[GGA-PBEsol] Ta2Ir (I4/mmm), -1% uniaxial strain along [001]: mean density of states in a window of roughly ±0.2 eV centred on E_F = 0.964 states/eV per atom, ⟨v_F⟩ = 3.632 10⁵ m/s, ΔE vs. the undeformed cell = 1.387 meV atom⁻¹, uniaxial stress σ (positive in tension) = -2.319 GPa
[mTASK] Al3NbMo4 (P4/mmm), -1.5% biaxial strain in the (100) plane: mean density of states in a window of roughly ±0.2 eV centred on E_F = 0.502 states/eV per atom
[rSCAN] PtTiGeSi (P4mm): mean density of states in a window of roughly ±0.2 eV centred on E_F = 0.689 states/eV per atom, ⟨v_F⟩ = 4.105 10⁵ m/s
[DFT-LDA] Hf7Te (Fm-3m): mean density of states in a window of roughly ±0.2 eV centred on E_F = 1.175 states/eV per atom
[WC] Ti2Co3Ni2Al3 (P4mm), P = 8 GPa: mean density of states in a window of roughly ±0.2 eV centred on E_F = 0.750 states/eV per atom, largest single-site spin moment (m_max) = 0.001 μB
[r²SCAN] LaFeCuAl5 (Imm2), sheared by +4.5% between the [001] and [010] axes: mean density of states in a window of roughly ±0.2 eV centred on E_F = 0.475 states/eV per atom, ΔE vs. the undeformed cell = 5.975 meV atom⁻¹, shear stress τ = 2.437 GPa
[MS-PBEl] Nb2Ti4Ta3 (P-3m1): mean density of states in a window of roughly ±0.2 eV centred on E_F = 1.786 states/eV per atom
[WC] Pt2CoNiAl6 (Pm): mean density of states in a window of roughly ±0.2 eV centred on E_F = 0.313 states/eV per atom
[r²SCAN] BaY2FeO6 (R-3): mean density of states in a window of roughly ±0.2 eV centred on E_F = 0.467 states/eV per atom, DOS spin polarization near E_F = 100 %
[r²SCAN] Sc2ZnSb4 (P-4m2): mean density of states in a window of roughly ±0.2 eV centred on E_F = 0.309 states/eV per atom
[GGA-PBEsol] MnP-type nickel monogermanide, -1.5% [001] uniaxial strain: mean density of states in a window of roughly ±0.2 eV centred on E_F = 0.266 states/eV per atom, ΔE vs. the undeformed cell = 1.336 meV atom⁻¹, uniaxial stress σ (positive in tension) = -1.996 GPa
[v2-sregTM] lithium superoxide (P4_2/mnm): mean density of states in a window of roughly ±0.2 eV centred on E_F = 0.899 states/eV per atom
[vdW-DF2] HfTa2Te6 (C2/m), P = 1 GPa: mean density of states in a window of roughly ±0.2 eV centred on E_F = 0.579 states/eV per atom
[r²SCAN] Ba5CuZn4 (P4/mmm): mean density of states in a window of roughly ±0.2 eV centred on E_F = 0.875 states/eV per atom, VRH shear modulus G = 13.34 GPa, Young's modulus (Voigt–Reuss–Hill average) = 33.58 GPa, elastic tensor component C11 = 37.16 GPa, elastic tensor component C12 = 15.63 GPa, elastic tensor component C13 = 16.34 GPa
[r²SCAN] WCo (Pm-3m) (remark: not the ground state): mean density of states in a window of roughly ±0.2 eV centred on E_F = 0.666 states/eV per atom, ⟨v_F⟩ = 4.974 10⁵ m/s, DOS spin polarization near E_F = 14.77 %, elastic tensor component C11 = 266.0 GPa, elastic tensor component C12 = 275.3 GPa, elastic tensor component C44 = 171.1 GPa
[r²SCAN] Pd5AuBi4 (Immm), at 4 GPa: mean density of states in a window of roughly ±0.2 eV centred on E_F = 0.422 states/eV per atom
[OFR2] Y5Se4S (I4/mmm), with the lattice vectors of La5Se4S: mean density of states in a window of roughly ±0.2 eV centred on E_F = 0.614 states/eV per atom
[BEEF-vdW] Sr4In3Al (Pmm2), sheared by +3.6% between the [100] and [001] axes: mean density of states in a window of roughly ±0.2 eV centred on E_F = 0.570 states/eV per atom, ΔE vs. the undeformed cell = 1.339 meV atom⁻¹, shear stress τ = 0.330 GPa
[GGA-PBEsol] La4O3 (I4/mmm), biaxial ε_∥ = -0.5%, (001) plane: mean density of states in a window of roughly ±0.2 eV centred on E_F = 0.654 states/eV per atom, ΔE vs. the undeformed cell = 0.553 meV atom⁻¹, average in-plane normal stress (+ tensile, − compressive) = -1.075 GPa
[optB88-vdW] PtPdSi2 (P2_1/m), biaxial ε_∥ = +3.6%, (010) plane: mean density of states in a window of roughly ±0.2 eV centred on E_F = 0.278 states/eV per atom, ΔE vs. the undeformed cell = 21.45 meV atom⁻¹, average in-plane normal stress (+ tensile, − compressive) = 5.670 GPa
[SCAN+rVV10] MoMn2B4 (Immm): mean density of states in a window of roughly ±0.2 eV centred on E_F = 0.314 states/eV per atom, DOS spin polarization near E_F = -21.88 %, largest single-site spin moment (m_max) = 2.393 μB
[r2SCAN+rVV10] GeMoSe3Te (Pm), with the lattice vectors of SnMoSe3Te: mean density of states in a window of roughly ±0.2 eV centred on E_F = 0.392 states/eV per atom
[LDA (VWN)] AsS2 (P-3m1): mean density of states in a window of roughly ±0.2 eV centred on E_F = 0.472 states/eV per atom, ⟨v_F⟩ = 4.793 10⁵ m/s
[HSE] WTe2F (R-3m): mean density of states in a window of roughly ±0.2 eV centred on E_F = 0.391 states/eV per atom, ⟨v_F⟩ = 5.368 10⁵ m/s